Calculated properties

We ran revTPSS on Mo in Im-3m and found that its computed band gap is 0.00 eV. When it is measured, the band gap is 0 eV (a metal, no gap).

We ran DFT (PBEsol) on HfTiN<sub>2</sub>O in I4mm and found that its shear modulus (Hill average) is 43.20 GPa, its Young's modulus (Hill average) is 119.4 GPa, its elastic constant C11 is 207.5 GPa, its elastic constant C12 is 156.9 GPa and its elastic constant C13 is 129.3 GPa.